1. Co2TaB2 (I4/mmm), -2.25% biaxial strain in the (110) plane, other dimensions held: GGA-PBEsol near-Fermi-level density of states (DOS, window half-width ≈ 0.2 eV) 0.549 states/eV per atom, strain energy 25.03 meV/atom, average in-plane stress (tensile positive) -20.11 GPa
2. PdSi2 (Fm-3m), on the lattice of NiSi2: GGA-PBEsol near-Fermi-level density of states (DOS, window half-width ≈ 0.2 eV) 0.284 states/eV per atom, mean Fermi speed 5.972 10⁵ m/s